{"compound": "amorphous HfO2 with 6.7 OH per nm²", "system": "reaction [C4H9S]* + ZrCl4 → Cl* + [C4H9S]ZrCl3 at a full inhibitor layer of butanethiol (bound by BuSH + OH* → C4H9S* + H2O; 3.3 per nm²), 1.19 nm² cell", "method": "HSE06-D3(BJ)//r²SCAN+rVV10", "remark": "not checked against measurements; in the adsorbed product the ligand only bridges to the surface; one patch of a glass that a learned potential made", "energy change of reaction from isolated reactants to adsorbed products [eV]": -1.32}
{"compound": "wurtzite CoO(0001) with 5.7 bridging OH per nm² (a model of native cobalt oxide)", "system": "reaction HfCl4 → HfCl3* + Cl* at a full inhibitor layer of 3-hexyne (bound by hexyne + H* → C6H11*; 2.8 per nm²), 1.40 nm² cell", "method": "r²SCAN+rVV10", "remark": "not checked against measurements; in the adsorbed product the ligand only bridges to the surface", "energy change of reaction from isolated reactants to adsorbed products [eV]": -0.64}
{"compound": "amorphous MoO3, OH coverage 4.1 nm⁻² (native MoOx model)", "system": "reaction C6H11* + H2O → C6H12O + H* at a full inhibitor layer of 3-hexyne (bound by hexyne + H* → C6H11*; 2.7 per nm²), 1.46 nm² cell", "method": "r²SCAN+rVV10", "remark": "this method missed its lab check on layers' densities and losses; one patch of a glass that a learned potential made", "overall reaction energy, separated reactants to separated products [eV]": 0.58}
{"compound": "amorphous WO3 with an OH density of 4.1 nm⁻², as a model of native W oxide", "system": "reaction O-[C5H13O2Si]* + HfCl4 → O-HfCl3* + [C5H13O2Si]Cl at a full inhibitor layer of trimethoxy(propyl)silane (bound by Si(nPr)(OMe)3 + H* → SiC5H13O2* + CH4O; 2.0 per nm²), less one molecule per cell,, 1.46 nm² cell", "method": "r²SCAN+rVV10", "remark": "not checked against measurements; one patch of a glass that a learned potential made", "overall reaction energy, separated reactants to separated products [eV]": 0.17}